Simulation summary

4H-SiC in P6_3mc, Mo_Si defect, 4H polytype, quasicubic silicon site, +2 charge state / r²SCAN / molybdenum–carbon distance for the 4 closest carbon neighbors 1.96 angstrom / longitudinal force constant ΦL(Mo–C) for the 4 C atoms nearest to Mo 15.9 eV/Å²